DFT results

crystal & system & method & remark & average interfacial Cu-H bond length (added atoms to substrate) [Å] \\
\hline
face-centered cubic Cu(100) with randomly deposited, annealed H at an areal density of 7.8 atoms/nm² & 2 structures sampled and averaged, surface repeat unit of 102 Å² & r2SCAN & the samples are probably one ordered structure & 1.86 \\